Simulation summary

When *CF3C(O)O → *CF3CO + *O over Rh(100) is calculated with rev-vdW-DF2, the TS C···O distance (bond cleavage) is 1.94 Å, the magnitude of the imaginary frequency at the transition state in the rigid-slab approximation is 345 cm^-1, the q_Bader(ads) at the TS is -1.02 e and the ZPE correction to the forward barrier is -0.08 eV.
When S on O's site next to interstitial H in monoclinic HfO2 (P21/c) (on the O site with 3 Hf neighbours at a mean 2.08 Å, net spin 0 μB at charge +3 and 1 μB at charge +2) is calculated with r2SCAN (remark: it has rearranged away from the named sites; one charge is never the lowest (negative U); the host also self-traps holes; such energies were too low in their lab check), the Franck-Condon photoionization energy for hole release from charge +3 is 3.65 eV.
We ran a collision-limit estimate on r²SCAN-D4//PBE0-D3(BJ) on the gas-phase reaction RhH(PF3)4 → RhH(PF3)3 + PF3 (remark: not checked against measurements) and found that its upper bound on log10(k∞/s⁻¹) at 200 °C is 4.2, its upper bound on log10(k∞/s⁻¹) at 300 °C is 7.0 and its upper bound on log10(k∞/s⁻¹) at 400 °C is 8.9.
When H2 adsorbate on the clean (110) face of rutile-structured SnO2 (coverage 0.78 per nm², reacted: split into H (on O) and H (on Sn), 1 H-H bond opened) is calculated with HSE06-D3//r²SCAN+rVV10 (remark: depends on the slab's thickness; other products may be lower), the reactive adsorption energy from the gas (negative if exothermic) is -1.45 eV.
We ran HSE06 on the v_O-Ca_Y associate in bixbyite yttrium sesquioxide (lowest-energy structure taken separately for each charge) (remark: the supercell may bias an open shell's anisotropy; not checked against measurements) and found that its CTL (0/-1) referenced to the valence band edge, cell volume changed hydrostatically by -1.5% is 4.651 eV, its CTL (0/-1) referenced to the valence band edge, cell volume changed hydrostatically by +1.5% is 4.598 eV, its charge transition level ε(0/-1) relative to the VBM at -2% biaxial strain in the (001) plane, most favorable defect orientation is 4.621 eV, its charge transition level ε(0/-1) relative to the VBM at +2% biaxial strain in the (001) plane, most favorable defect orientation is 4.528 eV, its thermodynamic transition level (0/-1) relative to the valence band maximum, uniaxial stress along [110] giving -1% strain, energetically preferred orientation is 4.619 eV and its thermodynamic transition level (0/-1) relative to the valence band maximum, uniaxial stress along [110] giving +1% strain, energetically preferred orientation is 4.597 eV.
We ran r2SCAN on InGaZnO4 (R3m) with P on 11.1% of the Ga sites (1.4×10²¹ cm⁻³) (crystal with Ga and Zn in separate layers, periodic array of neutral dopants, at the undoped r2SCAN lattice, a competing form, site symmetry 1) (remark: not checked against measurements) and found that its energy relative to the preferred form with site symmetry m is 0.19 eV, its average first-shell distance around phosphorus is 2.122 Å, its minimum nearest-neighbour distance of P is 1.646 Å, its max. P NN distance is 3.292 Å and its magnitude of the P off-centring from the lattice site is 0.26 Å.
We ran PBE0-D3(BJ)/SMD//B3LYP-D4 on attack by H2O2, with retention of its O–O bond, that ruptures the Sn–O bond of a Sn(OH)2F-OSn(OH)3 cluster representing SnO2 in aqueous medium (3 additional explicit water molecules, 1 M etchant, pathway in which the metal first binds the incoming group) (remark: this method missed its lab check; includes the metal's uptake of water; the metal may hold too few waters; forms with a further bridge, which can be much lower, were left out) and found that its ΔG(separated reactants → reactant complex) at 25 °C is -73.7 kJ mol⁻¹, its relative Gibbs energy of TS1 (Sn-O formation, 25 °C, separated reactants taken as zero) is -54.1 kJ mol⁻¹, its ΔG of the first intermediate (bond unbroken, new non-aqua ligand on the metal) vs. separated reactants at 25 °C is -79.4 kJ mol⁻¹, its Gibbs energy ΔG of transition state 2 (transfer of hydrogen) relative to the infinitely separated reactants at 25 °C is -61.8 kJ mol⁻¹, its ΔG of the second intermediate vs. separated reactants (bond intact, new ligand other than H2O on the metal, 25 °C) is -83.6 kJ mol⁻¹ and its Gibbs free energy of TS3 (Sn-O bond cleavage and H transfer) relative to the separated reactants at 25 °C is -38.8 kJ mol⁻¹.
We ran ωB97M-V//r²SCAN+rVV10 on the etch step *Al + *OH + HF(g) → *Al-F + H2O(g) (HF turning OH into H2O) on amorphous Al2O3 with an OH coverage of 7.2 nm⁻² (cell area 1.11 nm²) (remark: not checked against measurements; a barrierless path may exist; one patch of a glass that a learned potential made; other bonds change too; the surface is metastable, as it has a lower form) and found that its activation energy from the adsorbed state is 0.30 eV, its transition-state energy relative to the separated reactants is -0.60 eV and its ETS − E_products(ads) is 0.14 eV.
We ran HSE06 on r²SCAN geometries on a Zn atom (bonded to 5 O; 3.74 Å from the defect) at an O vacancy (charge 0; the missing O was bonded to 4 In; nearest metals In at 2.0 Å, In at 2.1 Å, In at 2.2 Å, In at 2.6 Å and Ga at 3.5 Å) in amorphous oxide with a metal composition of In:Ga:Zn = 3:1:2 (remark: such values missed their lab check; a learned potential made the glass; includes a lasting rearrangement of the glass) and found that its ⁶⁷Zn NQCC (C_Q) is 17.6 MHz.
We ran ωB97M-V/SMD//B3LYP-D4 on the first intermediate in the aqueous cleavage of the Si-Si bond of Si(OH)3-SiH2PH2 (a cluster model of phosphorus-doped silicon) by HF2⁻ (3 further explicit waters, etchant at 1 mol/L, associative path; at this point: adduct) and found that its Wiberg bond index (WBI) for the Si-Si bond to the departing group is 0.84, its IAO-derived charge of the silicon center is 1.56 e, its IAO partial charge of the leaving silicon atom is 0.27 e and its Wiberg bond index (WBI) for the new Si-F bond is 0.43.
When AlAs (F-43m) with Ge on 6.25% of the As sites (1.4×10²¹ cm⁻³) (periodic array of neutral dopants, at the undoped r2SCAN lattice) is calculated with r2SCAN (remark: not checked against measurements), the SOC-induced change in E_VBM − EF (undoped host, rigid-band approximation, same hole concentration) is 0.087 eV.
When Si3H8(ads) → SiH3SiH2SiH2(ads) + H(ads) on iPr-amd-precovered (1.3 nm⁻²) Co/Si-terminated CoSi(100) (1.56 nm² cell, iPr-amd: N,N'-diisopropylacetamidinate) is calculated with rev-vdW-DF2 (remark: not checked against measurements; an adsorbate has partly split; an adsorbed state may be short-lived; it may split as it lands), the energy of reaction with all species adsorbed separately is 0.04 eV.